DFT results

| crystal | symmetry | theory | remark | result |
|---|---|---|---|---|
| CaFe$_2$Si$_4$O$_{12}$ | C2, No. 5 | r2SCAN+U and HSE06 | signs depend on the cell's orientation | d$_{14}$ 6.2 pC/N; d$_{16}$ -7.3 pC/N; d$_{21}$ -1.6 pC/N; d$_{22}$ -0.8 pC/N; d$_{23}$ 0.2 pC/N; d$_{25}$ 4.6 pC/N |
| NiSc$_2$TiO$_6$ | R3, No. 146 | r2SCAN+U and HSE06 | signs depend on the cell's orientation | d$_{11}$ -0.4 pC/N; d$_{14}$ 1.9 pC/N; d$_{15}$ -4.1 pC/N; d$_{22}$ -0.3 pC/N; d$_{31}$ 0.4 pC/N; d$_{33}$ -6.4 pC/N |
| Ba$_2$Ag$_2$TeSeF$_2$ | P4mm, No. 99 | r2SCAN | signs depend on the cell's orientation | d$_{15}$ 0.9 pC/N; d$_{31}$ -0.9 pC/N; d$_{33}$ 1.4 pC/N |
| Na3MoO3F3 | R3 | r2SCAN | signs depend on the cell's orientation | d$_{11}$ 0.5 pC/N; d$_{14}$ 0.7 pC/N; d$_{15}$ 7.3 pC/N; d$_{22}$ 0.8 pC/N; d$_{31}$ -1.6 pC/N; d$_{33}$ 8.3 pC/N |
| Cu$_2$MgSiS$_4$ | I-42m, No. 121 | r2SCAN | signs depend on the cell's orientation | d$_{14}$ -4.1 pC/N; d$_{36}$ -7.1 pC/N |
| CeHf$_3$O$_8$ | P1, No. 1 | r2SCAN | signs depend on the cell's orientation | d$_{11}$ -0.5 pC/N; d$_{12}$ -0.7 pC/N; d$_{13}$ 3.2 pC/N; d$_{14}$ 4.3 pC/N; d$_{15}$ 3.6 pC/N; d$_{16}$ 7.0 pC/N |
| BaFe$_2$F$_8$ | C2, No. 5 | r2SCAN+U and HSE06 | signs depend on the cell's orientation | d$_{34}$ -9.8 pC/N; d$_{36}$ -6.1 pC/N |
| Bi$_3$InSe$_6$ | Cmc2$_1$, No. 36 | r2SCAN+rVV10 and r2SCAN | signs depend on the cell's orientation | d$_{15}$ -149 pC/N; d$_{24}$ 91.1 pC/N; d$_{31}$ -32.5 pC/N; d$_{32}$ -19.8 pC/N; d$_{33}$ 50.5 pC/N |
| Ag$_2$CdSnSe$_2$S$_2$ | C2, No. 5 | r2SCAN+rVV10 and r2SCAN | signs depend on the cell's orientation | d$_{14}$ -8.1 pC/N; d$_{16}$ 11.4 pC/N; d$_{21}$ 7.4 pC/N; d$_{22}$ 1.9 pC/N; d$_{23}$ -9.2 pC/N; d$_{25}$ -7.3 pC/N |
| Ti$_2$Fe$_3$As$_2$ | R3m, No. 160 | r2SCAN | signs depend on the cell's orientation | d$_{15}$ 3.9 pC/N; d$_{22}$ 1.9 pC/N; d$_{31}$ -0.1 pC/N; d$_{33}$ 0.0 pC/N |
| 6H-ZnSe | - | r2SCAN | signs depend on the cell's orientation | d$_{15}$ -0.6 pC/N; d$_{31}$ -0.2 pC/N; d$_{33}$ 0.2 pC/N |
| Ag$_2$Al$_2$SeS$_3$ | C2, No. 5 | r2SCAN | signs depend on the cell's orientation | d$_{34}$ -9.7 pC/N; d$_{36}$ -9.1 pC/N |
| MnIn2HfO6 | R3 | r2SCAN+U and HSE06 | signs depend on the cell's orientation | d$_{11}$ -1.9 pC/N; d$_{14}$ 5.6 pC/N; d$_{15}$ -5.7 pC/N; d$_{22}$ -1.1 pC/N; d$_{31}$ 0.5 pC/N; d$_{33}$ -3.0 pC/N |
| Tl2MnSnTe4 | I-42m | r2SCAN+rVV10 and PBEsol+U | signs depend on the cell's orientation | d$_{14}$ 4.5 pC/N; d$_{36}$ 3.1 pC/N |
| ZnInAlTe$_4$ | I-4, No. 82 | r2SCAN+rVV10 and r2SCAN | signs depend on the cell's orientation | d$_{14}$ -3.6 pC/N; d$_{15}$ 1.8 pC/N; d$_{31}$ 1.6 pC/N; d$_{36}$ -6.6 pC/N |
| Ag$_2$BeSiTe$_4$ | I-4, No. 82 | r2SCAN+rVV10 and r2SCAN | signs depend on the cell's orientation | d$_{14}$ 5.8 pC/N; d$_{15}$ -0.2 pC/N; d$_{31}$ -0.7 pC/N; d$_{36}$ -2.4 pC/N |
| TaFeRuAl | F-43m, No. 216 | r2SCAN | signs depend on the cell's orientation | d$_{14}$ -3.3 pC/N |
| Ge(BF4)2 | C2 | r2SCAN+rVV10 and r2SCAN | signs depend on the cell's orientation | d$_{14}$ -13.7 pC/N; d$_{16}$ 59.2 pC/N; d$_{21}$ 2.8 pC/N; d$_{22}$ -0.5 pC/N; d$_{23}$ 7.5 pC/N; d$_{25}$ -3.3 pC/N |
| ZnInGaTeSe$_3$ | P1, No. 1 | r2SCAN+rVV10 and r2SCAN | signs depend on the cell's orientation | d$_{21}$ 0.1 pC/N; d$_{22}$ 0.4 pC/N; d$_{23}$ -0.3 pC/N; d$_{24}$ -2.7 pC/N; d$_{25}$ -4.2 pC/N; d$_{26}$ 0.7 pC/N |
| HgZn$_2$Te$_3$ | Cc, No. 9 | r2SCAN+rVV10 and r2SCAN | signs depend on the cell's orientation | d$_{31}$ -0.5 pC/N; d$_{32}$ 0.4 pC/N; d$_{33}$ 0.5 pC/N; d$_{35}$ 0.2 pC/N |
| Ba$_2$BiInSe$_5$ | Cmc2$_1$, No. 36 | r2SCAN+rVV10 and r2SCAN | signs depend on the cell's orientation | d$_{15}$ 8.8 pC/N; d$_{24}$ 7.6 pC/N; d$_{31}$ 0.9 pC/N; d$_{32}$ 9.3 pC/N; d$_{33}$ -6.4 pC/N |
| Ag$_2$In$_2$GeS$_6$ | Cc, No. 9 | r2SCAN | signs depend on the cell's orientation | d$_{11}$ 2.4 pC/N; d$_{12}$ -2.2 pC/N; d$_{13}$ -1.4 pC/N; d$_{15}$ 0.5 pC/N; d$_{24}$ 6.1 pC/N; d$_{26}$ -6.1 pC/N |
| ZnGa$_2$GeN$_4$ | I-42m, No. 121 | r2SCAN | signs depend on the cell's orientation | d$_{14}$ -2.4 pC/N; d$_{36}$ -2.3 pC/N |
| chalcopyrite MgSiAs$_2$ | - | r2SCAN | signs depend on the cell's orientation | d$_{14}$ 2.0 pC/N; d$_{36}$ 4.8 pC/N |
| CuNiV$_4$O$_{12}$ | C2, No. 5 | r2SCAN+U and HSE06 | signs depend on the cell's orientation | d$_{34}$ -1.4 pC/N; d$_{36}$ -4.9 pC/N |
| Ca2WO5 | C2 | r2SCAN | signs depend on the cell's orientation | d$_{34}$ -1.0 pC/N; d$_{36}$ -1.1 pC/N |
| BaSrTeS | R3m, No. 160 | r2SCAN+rVV10 and r2SCAN | signs depend on the cell's orientation | d$_{15}$ 1.6 pC/N; d$_{22}$ -1.3 pC/N; d$_{31}$ 1.3 pC/N; d$_{33}$ -1.4 pC/N |
| Pb4Zr3TiO12 | Cm | r2SCAN | signs depend on the cell's orientation | d$_{31}$ 46.3 pC/N; d$_{32}$ 15.4 pC/N; d$_{33}$ -72.7 pC/N; d$_{35}$ 25.3 pC/N |
| 2H-AlP | - | r2SCAN | signs depend on the cell's orientation | d$_{15}$ -1.4 pC/N; d$_{31}$ -0.4 pC/N; d$_{33}$ 0.7 pC/N |
| Ba$_4$OI$_6$ | P6$_3$mc, No. 186 | r2SCAN+rVV10 and r2SCAN | signs depend on the cell's orientation | d$_{15}$ -1.7 pC/N; d$_{31}$ 2.7 pC/N; d$_{33}$ -7.0 pC/N |
| GaCrSbO$_6$ | P4$_2$nm, No. 102 | r2SCAN+U and HSE06 | signs depend on the cell's orientation | d$_{15}$ 2.9 pC/N; d$_{31}$ 0.2 pC/N; d$_{33}$ -0.2 pC/N |
| InGa$_2$As$_3$ | Cc, No. 9 | r2SCAN+rVV10 and r2SCAN | signs depend on the cell's orientation | d$_{11}$ -1.1 pC/N; d$_{12}$ 1.1 pC/N; d$_{13}$ 0.0 pC/N; d$_{15}$ -1.9 pC/N; d$_{24}$ -1.7 pC/N; d$_{26}$ 2.2 pC/N |